{"compound": "scheelite-type BaWO4", "space_group": "No. 88", "system": "Lu at the Ba position (Lu_Ba), on 1 of 4 sublattice sites", "method": "PBEsol", "maximum local spin moment [μ_B]": 0.190}
{"compound": "KFeO2", "space_group": "I-42d", "system": "Co substituting for Fe, 1 in 8", "method": "PBEsol", "total spin moment per cell [μ_B]": 1, "maximum local spin moment [μ_B]": 3.252}
{"compound": "BaPt4B4 (barium platinum boride)", "space_group": "No. 87", "system": "Ga at the B position (Ga_B), on 1 of 12 sublattice sites", "method": "r2SCAN", "substitutional energy [eV]": 0.1}
{"compound": "LuCuIn intermetallic", "space_group": "No. 189", "system": "(10-10) surface plane, 18.9 Å thick layer", "method": "BEEF-vdW", "electronic DOS in a window of about ±0.2 eV centered on the Fermi energy [states/eV per atom]": 0.560}
{"compound": "ordered InSe0.5S0.5", "space_group": "No. 186", "system": "two-dimensional (2D) nanosheet, 2-layer", "method": "r²SCAN+D3(BJ)", "electron affinity χ [eV]": 4.4}
{"compound": "CaMg11Pd intermetallic", "space_group": "No. 12", "method": "HSE06", "electronic DOS in a window of about ±0.4 eV centered on the Fermi energy [states/eV per atom]": 0.417}
{"compound": "CaNiAl intermetallic", "space_group": "No. 57", "system": "(010) surface plane, 15.0 Å thick layer", "method": "HSE06", "WF [eV]": 2.9}
{"compound": "2H-GaAs", "system": "Ru at the Ga position (Ru_Ga), on 1 of 24 sublattice sites", "method": "HSE06", "computed largest spacing between adjacent energy levels near the Fermi level [eV]": 0.864, "computed HOMO-LUMO energy gap ΔE_HL [eV]": 0.000, "measured": "undoped GaAs (phase not stated): band gap 1.43 eV (E0 gap)"}
{"compound": "Ga2Al3As4Sb", "space_group": "Imm2", "method": "HISS", "remark": "doubtful", "average electron effective mass [m₀]": 0.16}
{"compound": "Cd2Hg2ZnTe5 (cadmium mercury zinc telluride)", "space_group": "No. 119", "system": "(100) surface plane, 9.1 Å thick layer", "method": "PBEsol", "ionization energy [eV]": 5.0}
{"compound": "BaSbH", "space_group": "P1", "system": "Ge substituting for Sb (7-fold site), 1 in 12", "method": "PBEsol", "unit-cell parameter a [Å]": 5.355, "lattice parameter b [Å]": 5.419, "c [Å]": 6.512, "mean distance between the dopant and the closest atom [Å]": 2.742, "ΔV_atom/V_atom [%]": -1.054}
{"compound": "InAlPSb", "space_group": "No. 9", "method": "r2SCAN", "remark": "doubtful", "average electron effective mass [m₀]": 0.20}
{"compound": "Ca4Ag2ZnGa intermetallic", "space_group": "No. 166", "system": "(11-20) surface plane, 12.8 Å thick layer", "method": "HSEsol", "WF [eV]": 3.1}
{"compound": "Ca5Ga2Al", "space_group": "Fmmm", "method": "PBEsol", "electronic DOS in a window of about ±0.4 eV centered on the Fermi energy [states/eV per atom]": 0.867}
{"compound": "Sr2Cu intermetallic", "space_group": "No. 62", "system": "(010) surface plane, 4.3 Å thick layer", "method": "HISS", "remark": "doubtful: it includes the strain energy of another functional's geometry", "surface energy per unit area [J m-2]": 0.5}
{"compound": "BaSrPdAl intermetallic", "space_group": "No. 160", "system": "In at the Al position (In_Al), on 1 of 7 sublattice sites", "method": "r2SCAN", "electronic DOS in a window of about ±0.4 eV centered on the Fermi energy [states/eV per atom]": 0.858}
{"compound": "Rh3Cu intermetallic", "space_group": "No. 166", "method": "MACE-MPA-0 (machine-learned potential)", "remark": "without LO-TO splitting", "top zone-centre optical mode [1/cm]": 226}
{"compound": "Nb3V2Tl intermetallic", "space_group": "No. 65", "method": "HSE06", "V/N [Å³/atom]": 17}
{"compound": "Ca2SnO4 (calcium tin oxide)", "space_group": "No. 55", "system": "Ir at the Sn position (Ir_Sn), on 1 of 4 sublattice sites", "method": "SCAN+rVV10", "total spin moment per cell [μ_B]": 0.999, "maximum local spin moment [μ_B]": 0.692}
{"compound": "La4Pd2Sn5 intermetallic", "space_group": "No. 12", "system": "Y at the La position (Y_La) (15-fold site), on 1 of 12 sublattice sites", "method": "vdW-DF-C09", "electronic DOS in a window of about ±0.4 eV centered on the Fermi energy [states/eV per atom]": 0.539}
{"compound": "BaPtAl2 intermetallic", "space_group": "No. 63", "system": "(001) surface plane, 7.3 Å thick layer", "method": "HSE12s", "remark": "doubtful", "electronic DOS in a window of about ±0.2 eV centered on the Fermi energy [states/eV per atom]": 0.610}
{"compound": "Cu2InAlO4 (copper indium aluminum oxide)", "space_group": "No. 51", "system": "neutral Cu-on-In antisite defect (Cu_In), 32-atom supercell, elemental reference states", "method": "PBEsol", "defect formation enthalpy ΔH_f [eV]": 2.4}
{"compound": "CuNb2O6 (copper niobium oxide)", "space_group": "No. 2", "system": "Ag at the Cu position (Ag_Cu), on 1 of 4 sublattice sites", "method": "HISS", "remark": "not the ground state", "computed HOMO-LUMO energy gap ΔE_HL [eV]": 3.115, "total spin moment per cell [μ_B]": 2, "maximum local spin moment [μ_B]": 0.807}
{"compound": "Sr2Ir3PtGa4 intermetallic", "space_group": "No. 115", "method": "BLYP", "electronic DOS in a window of about ±0.4 eV centered on the Fermi energy [states/eV per atom]": 0.381}